Compound & Case & Method & Offset ΔQ of the potential energy curve minima for charge states +1 and 0 [amu^½ Å] & Peak atomic displacement for the +1/0 charge-state pair [Å] \\
\hline
β-gallium oxide & H–Li defect pair ($\mathrm{H_{i}}$–$\mathrm{Li_{Ga}}$), Ga site surrounded by 4 O atoms averaging 1.84 Å away, m$_{tot}$(q = +1) = 2 μB, m$_{tot}$(q = 0) = 1 μB & HISS & 2.45 & 0.19 \\